DFT results

Q: What does evGW@r2SCAN give for B2PAs [No. 160] (-1.2% biaxial strain parallel to (10-10))?
A: The calculated smallest direct gap is 3.801 eV.

Task: estimate the PBEsol result for PbZn3S2Se2 [No. 25].
Answer: lowest optical phonon at the zone centre (negative if imaginary) 14.03 cm⁻¹, mean electronic relative permittivity 7.711 and long-wavelength refractive index (mean over directions) 2.777